When cubic beryllium telluride (BeTe) (space group F-43m) is calculated with an optimally tuned hybrid with spin-orbit coupling, the theoretical electronic band gap is 2.8 eV. As measured, BeTe (F-43m) has a band gap of 2.8 eV.
We ran r²SCAN on monoclinic Ba5CaTa36O96 (space group C2) and found that its theoretical electronic band gap is 2.8 eV.